First-principles data

Task: estimate the PET-OMat-S (machine-learned potential) result for CdNV₃ (Pm-3m).
Answer: bulk modulus 180 GPa

Q: What does MACE-MPA-0 (machine-learned potential) give for CMoRuSi (P3m1)?
A: The bulk modulus is 214 GPa.

Q: What does PBEsol give for B2 MgSc (Pm-3m)?
A: The bulk modulus is 52 GPa.

As measured, ZrC (NaCl type, Fm-3m) at ambient pressure has a bulk modulus of 227.9 GPa.
Task: estimate the PET-OMAD-S (machine-learned potential) result for B1 zirconium(IV) carbide (under 16 GPa pressure).
Answer: bulk modulus 279 GPa